Computed values

crystal	symmetry	case	functional	remark	result
copper gallium telluride (CuGaTe$_{2}$)	R$\bar{3}$m, No. 166	Co substituting for Cu (Co$_{\mathrm{Cu}}$), 1 out of 7	r²SCAN	-	density of states within about 0.4 eV of the Fermi level 0.464 states/eV per atom
LuInScAlO$_{6}$	R3, No. 146	-	GGA-PBEsol	-	density 6.628 g/cm³; mean distance to the nearest neighbour 1.996 Å; lattice constant a 5.340 Å; lattice constant c 13.93 Å; mean distance from Lu to its 6 nearest neighbours 2.224 Å; mean distance from In to its 6 nearest neighbours 2.188 Å
TiNb$_{3}$	Fm$\bar{3}$m, No. 225	-	MACE-MPA-0 (machine-learned potential)	-	formation energy 0.02 eV per atom
Zn₃SSeTe	P3m1, #156	neutral Zn vacancy defect (next to 3 S and 1 Se), relative to the pure elements, supercell of 36 atoms	PET-OMat-S (machine-learned potential)	-	formation energy 2.89 eV
PtZnGa$_{2}$Al$_{2}$	R3m, No. 160	(010) facet, film thickness 8.4 Å	SevenNet-l3i5 (machine-learned potential)	-	surface energy 0.89 J/m²
WSeTe	Pm, No. 6	freestanding sheet, 2-layer	HSE06@PBE	-	calculated band gap 1.61 eV
NbW$_{4}$	I4/mmm, No. 139	neutral W-on-Nb antisite (W$_{\mathrm{Nb}}$), 25-atom host supercell, Nb-rich regime	PET-OMAD-S (machine-learned potential)	-	formation energy 0.12 eV
B3 aluminum phosphide	-	(110) facet, film thickness 13.5 Å	PBEsol+D3	doubtful: it includes the strain energy of another functional's geometry	surface energy 1.18 J/m²
Y$_{3}$Ru	Pnma, No. 62	(010) facet, film thickness 4.5 Å	PW91	-	calculated band gap 0.00 eV
WMoO6	Pmn21	sheet, 1 layer	LDA	-	calculated smallest direct gap 1.987 eV
Al6As2PSb3	Cm	-	GGA-PBE	-	electron effective mass 0.11 electron masses
In$_{2}$GaAlAs$_{4}$	R3m, No. 160	-	GGA-PBEsol	-	lattice constant a 4.161 Å; lattice constant c 40.80 Å
wurtzite lithium fluoride	P6$_{3}$mc, No. 186	H substituting for F (H$_{\mathrm{F}}$), 1 out of 18	PW91	doubtful: it includes the strain energy of another functional's geometry	substitution energy 5.30 eV
CoFe	Cmmm, No. 65	(010) facet, film thickness 8.0 Å	GGA-PBEsol	-	surface energy 2.65 J/m²
Nb$_{2}$AsP	Imm2, No. 44	S substituting for As (S$_{\mathrm{As}}$), 1 out of 9	PET-OMAD-S (machine-learned potential)	-	substitution energy -0.93 eV
CoCuAl$_{2}$	Pmn2$_{1}$, No. 31	(100) facet, film thickness 8.2 Å	GGA-PBEsol	-	work function 4.66 eV